DFT results

* trigonal CaSrSi<sub>4</sub> (P-3m1, #164), Cd on the Ca site (Cd<sub>Ca</sub>), 1 in 4: HSE06 (remark: doubtful: it includes the strain energy of another functional's geometry) energy of substitution 2.30 eV
* rhombohedral NbZr<sub>4</sub>CN<sub>4</sub> (R-3m, #166), neutral B in an interstitial position (B<sub>i</sub>), 30-atom cell: TM average DOS within approximately ±0.4 eV of the Fermi level 0.317 states/eV per atom
* CdSe (Fm-3m), Y substituting for Cd, 1 in 16: GGA-PBEsol unit cell dimension a 5.648 Å, average distance from the impurity site to the 6 nearest atoms 2.844 Å, change in cell volume per atom 1.104 %
* tetragonal La<sub>2</sub>CaSi<sub>2</sub> (P4/mbm, #127), neutral B in an interstitial position (B<sub>i</sub>), 30-atom cell: MS-PBEl average DOS within approximately ±0.4 eV of the Fermi level 0.431 states/eV per atom
* tetragonal In<sub>4</sub>CuMn<sub>3</sub> (I4/mmm, #139): PBEsol+DMFT (remark: not the ground state) largest long-lived d-shell local moment in the paramagnetic state 3.130 Bohr magnetons, max. d-shell μ<sub>inst</sub> 3.360 Bohr magnetons
* SrMg2Rh (Cmcm), (001) surface, 8.0 Å film: GGA-PBEsol surface energy σ 0.82 J/m2
* monoclinic NbCrCa<sub>2</sub>O<sub>6</sub> (P2<sub>1</sub>/c, #14), (010) facet, 11.0 Å film: PBEsol+DMFT (remark: not the ground state) largest long-lived d-shell local moment in the paramagnetic state 2.894 Bohr magnetons, max. d-shell μ<sub>inst</sub> 3.041 Bohr magnetons
* orthorhombic InAsS<sub>3</sub> (Pnma, #62), Sb on the As site (Sb<sub>As</sub>), 1 in 8: HSE06+D3(BJ) computed largest gap near E<sub>F</sub> 1.589 eV, computed gap between the highest occupied and lowest unoccupied levels 1.589 eV